Task: estimate the harmonic transition-state theory on RPBE//rev-vdW-DF2 result for the reaction SiCl2OCH(CH3)2* → SiClOCH(CH3)2* + Cl* on Si/Ti-terminated Ti5Si3(0001) (remark: the program warned about an electronic state; further bonds break past the saddle).
Answer: log10 kf(200 °C) in s⁻¹ 5.1, log10 kf(300 °C) in s⁻¹ 6.5, log10 kf(400 °C) in s⁻¹ 7.5 and log10 kb (s⁻¹ per site, unit coverages) at 300 °C -3.4

Task: estimate the harmonic transition-state theory on r2SCAN+rVV10//rev-vdW-DF2 result for the reaction Al(CH3)2(Cp)* → Al(CH3)(Cp)* + CH3* on Al/Ni-terminated NiAl(110) (remark: the same calculation in rev-vdW-DF2 missed its lab check on barriers; an adsorbate's ring lies on the surface, and has nearly left its metal).
Answer: log10 kf(200 °C) in s⁻¹ 6.4, log10 kf(300 °C) in s⁻¹ 7.6 and log10 kf(400 °C) in s⁻¹ 8.5

Task: estimate the harmonic transition-state theory on r2SCAN+rVV10//rev-vdW-DF2 result for the reaction ZrBr2* + H* → ZrBr* + HBr* on Si-terminated ZrSi2(021) (axes c < a < b) (remark: the same calculation in rev-vdW-DF2 missed its lab check on barriers; only an estimate, as no saddle converged).
Answer: log10(kf/s⁻¹) at 200 °C, per site at unit coverages -10.4, log10(kf/s⁻¹) at 300 °C, per site at unit coverages -6.2, log10(kf/s⁻¹) at 400 °C, per site at unit coverages -3.2 and log10 kb (s⁻¹ per site, unit coverages) at 300 °C 12.8

Q: What does harmonic transition-state theory on RPBE//rev-vdW-DF2 give for (CH3)3CNH2* → CH3C(CH2)(CH3)NH2* + H* on Mo(110) already carrying 10.7 × 10¹⁴ O adatoms/cm² (1.12 nm² cell) (remark: the layer has a lower arrangement that the search missed; the layer rearranges into a higher form than its reference, and a lower one may exist; may be too fast, as any rise to the separated fragments isn't counted)?
A: The log10 kf(200 °C) in s⁻¹ is 0.7, the log10 kf(300 °C) in s⁻¹ is 2.8 and the log10 kf(400 °C) in s⁻¹ is 4.2.